First-principles data

monolayer SnS in the SnS-type structure, with +2% biaxial strain applied, after relaxing an initially polar structure
functional: r2SCAN+rVV10
remark: not checked against measurements
lattice constant along the armchair direction: 4.423 Å
lattice constant along the zigzag direction: 4.044 Å
distance between the top and bottom atomic planes: 2.91 Å
off-center displacement of the metal ions along the armchair axis: 0.489 Å
2D polarisation P∥ parallel to the layer: 356 pC/m
cation effective charge over the full polar displacement: 4.1 e

monolayer GeSe in the SnS structure, relaxed from a polar initial structure
functional: DFT-LDA
remark: not checked against measurements
lattice constant along the armchair direction: 4.026 Å
lattice constant along the zigzag direction: 3.913 Å
distance between the top and bottom atomic planes: 2.63 Å
off-center displacement of the metal ions along the armchair axis: 0.233 Å
2D polarisation P∥ parallel to the layer: 284 pC/m
cation effective charge over the full polar displacement: 6.0 e

an SnS-type monolayer of SnSe, at -2% strain along the armchair axis with the other axis held, relaxed from a polar start
functional: r2SCAN meta-GGA
remark: not checked against measurements
lattice constant along the armchair direction: 4.516 Å
lattice constant along the zigzag direction: 4.158 Å
distance between the top and bottom atomic planes: 2.93 Å
off-center displacement of the metal ions along the armchair axis: 0.387 Å
2D polarisation P∥ parallel to the layer: 322 pC/m
cation effective charge over the full polar displacement: 4.9 e

monolayer GeS in the SnS structure, strained by +2% along armchair and clamped along zigzag, atoms relaxed from a polar structure
functional: DFT-LDA
remark: not checked against measurements
lattice constant along the armchair direction: 4.044 Å
lattice constant along the zigzag direction: 3.715 Å
distance between the top and bottom atomic planes: 2.42 Å
off-center displacement of the metal ions along the armchair axis: 0.369 Å
2D polarisation P∥ parallel to the layer: 385 pC/m
cation effective charge over the full polar displacement: 4.9 e